Simulation summary

Cd2SeS (Pmn2_1), (100) surface, 8.6 Å slab
functional: Stillinger-Weber (force field)
surface energy: 0.8 J/m²

NiPt5Si3 (Amm2), (010) surface, 22.5 Å slab
functional: PET-OMat-S (machine-learned potential)
surface energy: 1.4 J/m²